First-principles data

At the HSE12s level, a neutral Cu vacancy defect in LaNi₃Cu₂ in P6/mmm, no. 191 (supercell of 36 atoms) shows a density of states N(E) averaged over approximately EF ± 0.4 eV of 0.351 states/eV per atom. According to DFT-PBEsol, Cu at the Pt position in Pt₆Pd₂B in Fm3̄m, no. 225 (1 of 24 replaced) has an energy of substitution of -0.2 eV. According to DFT-HSE06, a (110)-oriented surface of CaYRh₂ in P4/mmm, no. 123 (d_slab = 4.8 Å) has a density of states N(E) averaged over approximately EF ± 0.2 eV of 0.359 states/eV per atom. According to DFT-HSE06, a neutral Al-on-Ga antisite in a sheet of GaAlSe3 (30-atom cell) (remark: doubtful) has an ionization potential (IP) of 7.0 eV. At the PBEsol+DMFT level, Ta substituting for Fe in bcc Fe in Im-3m (12.5% Ta) shows a maximum long-time d-shell magnetic moment in the paramagnetic phase of 1.980 μ_B and a largest equal-time local magnetic moment of any d shell of 2.428 μ_B. At the DFT-HSE06 level, a (110)-oriented surface of Ti₃IrO in Cmcm, no. 63 (d_slab = 11.4 Å) shows a density of states N(E) averaged over approximately EF ± 0.4 eV of 0.472 states/eV per atom. At the r²SCAN+D4 level, the (100) surface of RbCaCl3 in P4/mbm (11.1 Å film) shows an ionization potential (IP) of 7.4 eV. According to optPBE-vdW, a neutral O interstitial in Ba₂CuWO₆ in I4/mmm, no. 139 (supercell of 30 atoms) has a total spin moment per cell of 3.001 μ_B and a maximum spin magnetic moment on a single atom of 0.715 μ_B. At the MS0 level, the (100) surface of Ga3PAs2 in C2 (11.8 Å film) shows an ionization potential (IP) of 5.2 eV. According to DFT-PBEsol, HgZn₂S₃ in R3m, no. 160 has an orientationally averaged effective hole mass (harmonic average) of 0.307 m_0, an isotropic shear modulus μ (Hill approximation) of 25.71 GPa, an E_VRH of 68.72 GPa, a c11 of 101.0 GPa and a c12 of 51.80 GPa. According to DFT-PBEsol, Bi at the Ti position in MgTiTa₂O₈ in C2, no. 5 (1 of 4 replaced) has an energy of substitution of 7.7 eV. According to DFT-HSE06, a neutral K-on-Cs antisite in CsK₂PdF₅ in P4/mbm, no. 127 (supercell of 36 atoms) has an average outward breathing displacement of the defect's nearest neighbours of -0.098 angstrom and a maximum change in position of a host atom of 0.125 angstrom. At the SCAN0 level, a neutral S vacancy defect (site 1 of 2) in ordered ZnS₀.₄Se₀.₂Te₀.₄ in Cm, no. 8 (supercell of 30 atoms) shows a computed largest eigenvalue gap in the neighborhood of the Fermi level of 3.184 eV and a computed electronic gap between occupied and empty levels of 3.184 eV. At the BEEF-vdW level, a neutral Ni-on-Co antisite (next to 11 Co and 1 Ni) in Co₈Ni in I4/mmm, no. 139 (27-atom supercell, Co-rich conditions) (remark: doubtful: it includes the strain energy of another functional's geometry) shows an energy of formation of -0.2 eV. At the DFT-PBEsol level, the (100) surface of BeZn4S5 in I-4m2 (3.7 Å film) shows an ionization potential (IP) of 6.0 eV. According to DFT-PBEsol, a neutral La vacancy defect in La₂ZnPtO₆ in R3̄, no. 148 (30-atom host supercell, chemical potentials taken from the elemental phases) has an energy of formation of 10.6 eV.